Calculated properties

Task: estimate the DD-RSH-CAM result for Ba_Al in Al₇ScN₈ [Cm] (alloy with ordered site occupancy, 2a crystallographic site with 4 adjacent nitrogen atoms, 1.91 Å away on average) (remark: a lower state may be missing; this method missed its lab check on levels).
Answer: zero phonon line (electron capture at charge 0) 3.95 eV, relaxation energy (electron capture at charge 0) 0.84 eV, mean phonon energy (electron capture at charge 0) 66 meV, lower bound on the Huang Rhys factor (electron capture at charge 0) 12.7, classical barrier to nonradiative capture (electron capture at charge 0) 2.89 eV and emission peak if radiative (electron capture at charge 0) 3.11 eV

Q: What does DD-r²SCAN give for the (Nᵢ–Ta_Hf) defect complex in baddeleyite-type hafnium dioxide (charge-state-specific ground-state geometry) (remark: the pair may not be bound; the supercell may bias an open shell's anisotropy; not checked against measurements)?
A: The slope of the formation energy with tensile biaxial strain in the (001) plane (charge +3, Fermi level at the valence band top) is -23 meV/% and the slope of the formation energy with tensile strain under uniaxial stress along [100] (charge +3, Fermi level at the valence band top) is 82 meV/%.

Task: estimate the HSE06 ΔSCF on r²SCAN+rVV10 geometries result for an N atom (in C6H18N3Zr; bonded to 2 C and Zr; accepting an H bond from O; one of 3 alike) of the adsorbed product of the step O-H* + Zr(NMe2)4 → O-Zr(NMe2)3* + HNMe2 on amorphous Ta2O5 with 4.7 OH per nm² (coverage 0.79 per nm²) (remark: its lab check passed, but had no case like this; one small patch, and a learned potential made the glass; the surface is metastable, as it has a lower form; the product may have lower forms).
Answer: core-level N 1s binding energy (from the vacuum level of the adsorbate-free surface, calibrated to one measured line) 402.62 eV

Q: What does RPBE give for a single W adatom at a close-packed step of Nb(110) (remark: the adatom is metastable, as it's lower once it enters or rearranges the surface; the slab's magnetism may be an artefact)?
A: The energy at the step's foot relative to the terrace is -1.134 eV.

Q: What does r²SCAN+rVV10 give for the etch step CCl4(g) → CCl3 (near the surface, with no covalent bond to it) + Cl (on 1 Sn), where the CCl3 is held as a cation (CCl4 breaking its C-Cl bond) on bare rutile SnO2(110) (1.29 nm² cell) (remark: sensitive to the slab's thickness; the product is barely a minimum)?
A: The zero-point correction to the reaction energy (from the separated reactants to the product) is 0.02 eV.

Q: What does transition-state theory with Eckart tunneling on ωB97M-V//ωB97X-D3(BJ) give for the gas-phase protolysis Mo(CH2CHCH2)Cp(CO)2 + HBr → MoCpBr(CO)2 + CH3CHCH2 (remark: this method missed its lab check on rates)?
A: The log10 of the reaction probability per collision (100 °C, high-pressure limit) is -12.4, the log10 of the reaction probability per collision (200 °C, high-pressure limit) is -10.7, the log10 of the reaction probability per collision (300 °C, high-pressure limit) is -9.5 and the log10 of the reaction probability per collision (400 °C, high-pressure limit) is -8.7.

Q: What does LDA on r²SCAN+rVV10 geometries give for a shorted Hf₀.₅Zr₀.₅O₂ FeCAP (Pca21 phase, (001) orientation) with RhAl(110) on both sides (film thickness 8 cation planes, chemically ordered alloy, CsCl-structured RhAl strained in-plane to match the film, atomically sharp interfaces, single-domain state, P measured from cubic fluorite) (remark: the same calculation in r2SCAN+rVV10 missed its lab check; includes any change in the interface's bonding)?
A: The change in the electron barrier on polarization switching (pointing away from the electrode minus toward it) is -0.66 eV.

Task: estimate the RPBE result for N at a vacancy of Cu near Cu on Al's site in Al₃Cu₂ [P3̄m1] (replacing one 1a Al atom) (remark: not checked against measurements; may depend on the cell's size).
Answer: formation energy relative to that of interstitial N next to a vacancy of Al, vacancy on the 1a Al site -1.08 eV

Q: What does r²SCAN with a full core hole give for an O atom (neighbours Zn at 1.98 Å (which has 4 O), Zn at 1.99 Å (4 O), Zn at 2.02 Å (4 O), In at 2.15 Å (5 O)) in amorphous In-Zn mixed oxide with a molar In-to-Zn ratio of 1:2 (defect-free quenched configuration #4, spectral broadening 1 eV, measured ZnO peak used as the energy calibration standard) (remark: such values missed their lab check; a learned potential made the glass)?
A: The onset of the O K-edge absorption (where the cross-section reaches 0.25 Mb) is 531.90 eV, the centroid of the O K-edge absorption (over 528 to 548 eV) is 538.13 eV and the peak energy of the O K-edge absorption (the only peak) is 535.6 eV.

Task: estimate the GGA-PBEsol result for the band of the antisymmetric B-H stretch of BH2 bonded to two Ge (one mode per cell) at the reacting site after the step B2H6(g) → BH3* + BH3(g) (at two bonded surface atoms (bare Ge and bare Ge)) on otherwise H-covered Ge(110) (1.4 nm² cell) (remark: the product may have lower forms).
Answer: harmonic wavenumber 2584 cm-1

Task: estimate the RPBE//rev-vdW-DF2 result for the reaction Ir(EtCp)(chd)* → Ir(EtCp)* + chd* on Ir(211) precovered with 5.5 H per nm² (1.82 nm² cell, chd: 1,3-cyclohexadiene) (remark: DFT didn't follow the whole path; the saddle is mainly another motion than the bond's breaking).
Answer: energy of the transition state relative to the gas-phase reactant 1.18 eV

Task: estimate the HSE06 ΔSCF result for a Si atom (bonded to 1 H at 1.51 Å and 3 N at 1.68 to 1.78 Å; 2.3 Å from the defect's centre; 2.1 Å into the amorphous Si3N4 from the interface at the metal face (0001) of Al0.25Ga0.75N) at interstitial H (charge +1; 1.8 Å into the amorphous Si3N4 from the interface at the metal face (0001) of Al0.25Ga0.75N) in a stack of Si3N4 on the polar faces of Al0.25Ga0.75N (remark: atoms' shifts narrowly missed their lab check; one small model of the interface; includes a wider rearrangement of the stack; a bond of the stack has broken; the frozen core made Si's shifts 12% too large in test molecules).
Answer: core-level Si 2p binding-energy shift (relative to the mean line inside the amorphous Si3N4 without the defect) -0.81 eV

Q: What does PBEsol ΔSCF on r²SCAN+rVV10 geometries give for a Si atom (bonded to 3 C and N) of intact adsorbed SiMe3(NMe2) on clean β-Si₃N₄(101̄0) slab (0.76 nm⁻² coverage) (remark: not checked against measurements; a bond of the surface opens)?
A: The core-level Si 2p3/2 binding-energy shift (relative to Si bonded to N and 3 C in gaseous SiMe3(NMe2)) is 1.29 eV.

Q: What does RPBE on r²SCAN geometries give for substitutional phosphorus on an niobium site in a-NbN (arithmetic mean over sites) (remark: not checked against measurements; a learned potential made the glass)?
A: The substitution energy (against bulk P and bulk Nb) is 2.63 eV.

Q: What does r²SCAN give for the rearranged defect that began as C on Al's site in NiAl [Pm-3m] (remark: not checked against measurements; a host atom left its site as it relaxed)?
A: The formation energy relative to that of C's most stable site (extreme Ni-rich limit, where a native defect costs no energy) is 0.00 eV, the formation energy relative to that of C's most stable site (extreme Al-rich limit, where a native defect costs no energy) is 1.12 eV and the formation energy relative to that of C's most stable site (chemical potentials midway between their two extremes) is 0.24 eV.

Task: estimate the PBE0-D3(BJ)//ωB97X-D3(BJ) result for the pre-reaction complex of the gas-phase protolysis Ga(C₂H₅)₂(CH₃O) + CH₃OH → Ga(C₂H₅)(CH₃O)₂ + C₂H₆ (total electron spin 0) (remark: not checked against measurements).
Answer: enthalpy at 298 K relative to the separated reactants -57.3 kJ/mol

Q: What does ωB97M-V//r²SCAN+rVV10 give for the reaction Hf(CF3COO)* + F* + CF3COOH(g) → Hf(CF3COO)2* + HF(g) at a top Hf atom (originally bonded to 6 F; already out on the surface, 6.3 Å from its lattice site) on fluorinated monoclinic HfO2(-111), with 18.3 F per nm² (in a rebuilt form of the surface, 1.31 nm² cell) (remark: not checked against measurements; the surface has many rebuilt forms, and lower ones may exist; the surface is metastable, as it has a lower form)?
A: The reaction energy of the ligand's uptake is -0.49 eV.

Task: estimate the HSE result for Hf on Zr's site next to Nb on Zr's site in monoclinic ZrO2 [P21/c] (charge -1, spin 1, about C1 symmetry).
Answer: net spin on all the Hf atoms 0.00 electrons, net spin on all the Nb atoms 1.47 electrons, net spin on all the O atoms 0.41 electrons and net spin on all the Zr atoms 0.12 electrons

Q: What does harmonic transition-state theory on r²SCAN+rVV10//rev-vdW-DF2 give for the ScSi(010) surface reaction cyclo[C(CH₃)(SiCl₂)CHCHCHCH](ad) → cyclo[C(CH₃)(SiCl)CHCHCHCH](ad) + Cl(ad) (Sc/Si-terminated, axis convention c < a < b) (remark: the same calculation in rev-vdW-DF2 missed its lab check on barriers; the saddle is mainly another motion than the bond's breaking; further bonds break past the saddle)?
A: The log10 of the forward rate constant in s⁻¹ (200 °C) is 11.4, the log10 of the forward rate constant in s⁻¹ (300 °C) is 11.7 and the log10 of the forward rate constant in s⁻¹ (400 °C) is 11.9.

Q: What does r²SCAN+rVV10 give for the band of the rock of CH3 bonded to Si (the 3rd highest in wavenumber of 3 such; one mode per cell) at the reacting site after the step Si-H* + SiMe3(NMe2) → Si-SiMe3* + HNMe2 on H-passivated Si(110) surface with one H bonded to each top-layer Si (lateral cell size 1.3 nm²) (remark: not checked against measurements; the product may have lower forms)?
A: The infrared intensity (per cell, field normal to the surface) is 0.0 km/mol.

Q: What does r²SCAN give for a Zn atom (neighbours O at 1.87, 1.92, 1.96 and 2.21 Å; nearest metal Zn at 2.60 Å; 2.49 Å from the defect) at an O vacancy (charge +2; the missing O was bonded to 1 In and 2 Zn; nearest metals In at 2.2 Å, Zn at 2.3 Å, Zn at 2.5 Å, In at 3.2 Å and In at 3.7 Å) in amorphous In-Zn mixed oxide with a molar In-to-Zn ratio of 5:1 (remark: such values missed their lab check; a learned potential made the glass)?
A: The quadrupole coupling C_Q of ⁶⁷Zn is 34.6 MHz and the field-gradient asymmetry η is 0.82.

Q: What does optB88-vdW//rev-vdW-DF2 give for SiCl4 adsorbed on Co/Si-terminated CoSi(100) precovered with 3.4 PF3 per nm² (1.17 nm² cell) (remark: the same calculation in rev-vdW-DF2 missed its lab check on clean surfaces)?
A: The adsorption energy (negative if bound) is -0.86 eV and the change in adsorption energy from the clean surface (positive if weaker) is -0.14 eV.

Q: What does r²SCAN give for an extra H atom in amorphous Ti42C17N41 (in one cell, at the highest saddle of the easiest endless path, with nearby atoms C 1.11, Ti 1.81, C 1.85 Å away, without zero-point energy) (remark: not checked against measurements; for H in metallic glasses such barriers are mostly above the measured ones; a learned potential made the glass)?
A: The activation energy of permeation (per atom, from H2 gas) is 1.04 eV and the activation energy of diffusion is 1.69 eV.

Task: estimate the ωB97M-V//ωB97X-D3(BJ) result for the gas-phase dissociation MgCl(NEtMe)⁻ → Mg(NEtMe) + Cl⁻ (remark: not checked against measurements).
Answer: dissociation energy at 0 K 1.93 eV

Q: What does RPBE//rev-vdW-DF2 give for the reaction of adsorbed MoO₂F₂ with adsorbed Al to give adsorbed MoO₂F and adsorbed AlF on Mo(110) pre-covered with 14.3 Al atoms per nm² (simulation cell of 1.12 nm² in the surface plane) (remark: an adsorbed state may be short-lived; it may split as it lands; the path may rise further; only an estimate, as no saddle converged; further bonds break past the saddle)?
A: The activation barrier from the separately adsorbed reactants is 0.47 eV.

Q: What does a mean-field microkinetic model on optB88-vdW//rev-vdW-DF2 (worse than guessing on published processes) give for HfN thermal ALD with alternating HfI₄ and NH₃ pulses, HfI₄ first, on HfN(100) with mixed Hf–N termination (doses: 10 Pa for 2 s then 100 Pa for 10 s, with 5 s purges) (remark: this model missed its lab check; the model lacks some of a nitride's states, so a lack of growth may be false; saturation is unsure, as dense layers rebuild the surface; no growth of HfN; that may be false, as this functional puts deposition too far uphill)?
A: The net Hf growth per cycle (400 °C) is 0.077 atoms/nm² and the net N growth per cycle (400 °C) is 0.10 atoms/nm².

Q: What does B2GP-PLYP-D3(BJ)//ωB97X-D3(BJ) give for the gas-phase dissociative electron attachment e⁻ + SnCpCl3 → SnCpCl2⁻ + Cl (remark: not checked against measurements)?
A: The thermochemical threshold energy at 0 K is -0.21 eV.

Task: estimate the r²SCAN with HSE06 band edges result for Gd on Mg's site in MgZn3Se4 [P-43m] (an ordered alloy, with chemical potentials relative to the elements of 0 eV for Gd and 0 eV for Mg) (remark: the guest's 4f shell is frozen; not checked against measurements).
Answer: formation energy with Fermi level at valence band top (charge +1) -2.10 eV, formation energy with Fermi level at valence band top (charge -1) 3.64 eV and formation energy with Fermi level in mid gap -0.78 eV

Task: estimate the r²SCAN+rVV10 result for an adsorbed Mn2 cluster on an α-cristobalite SiO₂(101) slab with areal densities of 2.4 nm⁻² for OSi(CH3)3 and 2.4 nm⁻² for OH (lowest total energy among the structures sampled, no cluster-surface reaction) (remark: this method missed its lab check; an atom lies within the surface; may include a change of the surface itself; rests on an intact structure that is metastable against reacting with the surface).
Answer: binding energy per atom against isolated adatoms (positive if bound) 0.32 eV and energy to detach one atom as an isolated adatom 0.64 eV

Q: What does optB86b-vdW on r²SCAN geometries give for Sn diffusion by exchange with a vacancy in Al₃Ni₂ [P3̄m1] (substitutional on the Al site, paired with V_Al) (remark: the same calculation in r2SCAN missed its lab check; an upper bound)?
A: The activation energy of diffusion at a fixed vacancy concentration is 0.52 eV.

Task: estimate the r²SCAN result for metallic rhodium [Fm3̄m] (fully relaxed (001)[110] shear deformation) (remark: this method missed its lab check; in r2SCAN an instability sets in before the peak).
Answer: ideal shear strength (first peak of the true stress) 23.5 GPa and ratio of the ideal strength to the shear modulus 0.118

Task: estimate the LC-ωPBE-D3(BJ)/SMD//B3LYP-D4 result for the aqueous cleavage of the Si-N bond of Si(OH)3-NHSiH3 (a cluster model of silicon nitride) by acid hydrolysis with H3O⁺ (1 further explicit water, etchant at 1 mol/L, associative path) (remark: this method missed its lab check; the change with temperature is unreliable; with so few waters the barrier may be far off; ωB97M-V's Si-N barriers are far below those from measured etch rates).
Answer: log10 of the Eyring rate per bond in s⁻¹ (80 °C, 1 mol/L of etchant) 7.8 and log10 of the Eyring rate per bond in s⁻¹ (160 °C, 1 mol/L of etchant) 7.4